First-principles data

free-standing (-111) slab of monoclinic (P21/c) Hf0.5Zr0.5O2 with 6 cation layers, Hf and Zr in alternate planes, bare, doped with 1 Ce for Hf per 44 Å² cell, dopants in the second cation layer; LDA on r2SCAN+rVV10 geometries (remark: not checked against measurements); solution energy (taking up fluorite CeO2 and giving off monoclinic HfO2) 0.762 eV per Ce; change on doping in the vacuum-level step (face near the dopants minus far face) -0.04 eV